First-principles data

mBJ gives orthorhombic O₅Ta₂ (Cmmm) (+0.5% biaxial strain parallel to (001)) a hole conductivity effective mass (directional harmonic mean) of 2.801 m₀.

TPSS gives monoclinic AlLa₂LuO₆ (C2/m) (-0.8% [001] uniaxial strain) a hole conductivity effective mass (directional harmonic mean) of 1.351 m₀.

GGA-PBEsol predicts that PbMgSSe (P-6m2) has a hole conductivity effective mass (directional harmonic mean) of 0.554 m₀.

GGA-PBEsol predicts that Sc3InN4 (I4/mmm) has a hole conductivity effective mass (directional harmonic mean) of 0.496 m₀.

r²SCAN predicts that diopside (CaMgSi2O6) (C2/c) (+2% biaxial strain in the (001) plane, other dimensions held) has a hole conductivity effective mass (directional harmonic mean) of 2.059 m₀, a strain energy E_s of 6.464 meV/atom and a direction-averaged in-plane stress σ_ip (positive for tension) of 4.939 GPa.

AM05 predicts that tetragonal HfO₆Pb₂Ti (P4/mmm) has a hole conductivity effective mass (directional harmonic mean) of 0.425 m₀.

PBE+D3(BJ) gives monoclinic Mo₄S₁₀W (Cm) (biaxially strained by +3% in the (100) plane, cell otherwise fixed) a hole conductivity effective mass (directional harmonic mean) of 0.635 m₀, a strain energy E_s of 20.75 meV/atom and a direction-averaged in-plane stress σ_ip (positive for tension) of 6.285 GPa.

r²SCAN predicts that rhombohedral AlInP₂ (R3m) has a hole conductivity effective mass (directional harmonic mean) of 0.296 m₀.

WC predicts that Ba2LaNbS6 (C2/m) (+1.6% biaxial strain in the (001) plane, other dimensions held) has a hole conductivity effective mass (directional harmonic mean) of 1.289 m₀.

GGA-PBE predicts that rhombohedral S₇SeSn₄ (R3m) (ε = +2% along [0001], all other strain components zero) (remark: doubtful) has a hole conductivity effective mass (directional harmonic mean) of 0.956 m₀.

BLYP gives orthorhombic O₂Si (Fddd) (+0.5% biaxial strain parallel to (001)) a hole conductivity effective mass (directional harmonic mean) of 2.442 m₀, a strain energy E_s of 0.267 meV/atom and a direction-averaged in-plane stress σ_ip (positive for tension) of 0.586 GPa.

DFT-LDA gives PtO8ICl (R3) (remark: doubtful) a hole conductivity effective mass (directional harmonic mean) of 4.367 m₀.

PBE+D3 predicts that a free-standing 2D crystal of S₄Se₂Sn₃ (uniaxial strain of +0.75% in the sheet plane, transverse to the shortest primitive vector) has a hole conductivity effective mass (directional harmonic mean) of 0.390 m₀.

r²SCAN predicts that orthorhombic Al₅As₃P₂ (Imm2) (constrained to the Ga₅P₂As₃ lattice) has a hole conductivity effective mass (directional harmonic mean) of 0.407 m₀.

DFT-LDA predicts that monoclinic CdMgO₄Zn₂ (Pm) (-1.6% biaxial strain parallel to (001)) has a hole conductivity effective mass (directional harmonic mean) of 0.418 m₀.

GGA-PBE predicts that fluorite CaF₂ (-1% biaxial strain parallel to (111)) has a hole conductivity effective mass (directional harmonic mean) of 1.966 m₀, a strain energy E_s of 1.125 meV/atom and a direction-averaged in-plane stress σ_ip (positive for tension) of -1.199 GPa.

GGA-PBE predicts that monoclinic AlAsGaP (Pm) (-1.5% [010] uniaxial strain) has a hole conductivity effective mass (directional harmonic mean) of 0.224 m₀.

GFN1-xTB (tight binding) predicts that B3NP2 (Imm2) (+2% biaxial strain in the (100) plane) has a hole conductivity effective mass (directional harmonic mean) of 0.328 m₀, a strain energy E_s of 12.75 meV/atom and a direction-averaged in-plane stress σ_ip (positive for tension) of 10.13 GPa.

GFN1-xTB (tight binding) gives monoclinic MoS₅Se₃W₃ (Pm) (external pressure of 8 GPa) a hole conductivity effective mass (directional harmonic mean) of 0.531 m₀.

GGA-PBE gives tetragonal BaF₄Sr (P4/mmm) (remark: doubtful) a hole conductivity effective mass (directional harmonic mean) of 3.255 m₀.

r²SCAN predicts that trigonal Cd₄SeTe₃ (P3m1) (biaxially strained by +2% in the (0001) plane, cell otherwise fixed) has a hole conductivity effective mass (directional harmonic mean) of 0.229 m₀ and a direction-averaged in-plane stress σ_ip (positive for tension) of 1.771 GPa.

GGA-PBEsol predicts that monoclinic AgCrO₂ (C2/m) (biaxially strained by -3% in the (100) plane, cell otherwise fixed) (remark: doubtful) has a hole conductivity effective mass (directional harmonic mean) of 0.947 m₀.

r2SCAN+rVV10 predicts that monoclinic B₂N₆Sc₃Y (Cm) (-1% biaxial strain parallel to (100)) has a hole conductivity effective mass (directional harmonic mean) of 1.482 m₀.

GGA-PBE predicts that LiTaO3 (R-3c) (at 12 GPa) has a hole conductivity effective mass (directional harmonic mean) of 0.711 m₀.

r²SCAN predicts that trigonal InO₃Sc (P3m1) (-2.4% biaxial strain parallel to (11-20)) (remark: doubtful) has a hole conductivity effective mass (directional harmonic mean) of 1.259 m₀.

r²SCAN gives Mg2CdSn5O8 (Pm) a hole conductivity effective mass (directional harmonic mean) of 1.647 m₀.

DFT-LDA predicts that tetragonal Br₂ClCsPb (P4/mmm) (-1.5% [100] uniaxial strain) has a hole conductivity effective mass (directional harmonic mean) of 0.108 m₀, a strain energy E_s of 1.828 meV/atom and an applied uniaxial stress (σ > 0 for tension) of -1.066 GPa.

GGA-PBEsol gives Be4TeO7 (F-43m) (-1.5% biaxial strain in the (111) plane) a hole conductivity effective mass (directional harmonic mean) of 1.433 m₀, a strain energy E_s of 5.986 meV/atom and a direction-averaged in-plane stress σ_ip (positive for tension) of -6.774 GPa.

GGA-PBEsol gives tetragonal Br₂F₂PbSn (P4mm) (constrained to the PbSnF₂Cl₂ lattice) a hole conductivity effective mass (directional harmonic mean) of 1.417 m₀.

vdW-DF gives Sr2LaRuO6 (R-3) (+3% biaxial strain in the (11-20) plane, other dimensions held) (remark: doubtful) a hole conductivity effective mass (directional harmonic mean) of 3.442 m₀.

GGA-PBEsol predicts that orthorhombic O₃SiZn (Imm2) (-1.2% biaxial strain parallel to (100)) has a hole conductivity effective mass (directional harmonic mean) of 0.990 m₀, a strain energy E_s of 4.138 meV/atom and a direction-averaged in-plane stress σ_ip (positive for tension) of -6.048 GPa.

PBE+D3 gives monoclinic AsBiF₂N₂ (C2/c) (remark: doubtful: the k-points may have missed a band edge, or a crossing of bands) a hole conductivity effective mass (directional harmonic mean) of 0.696 m₀.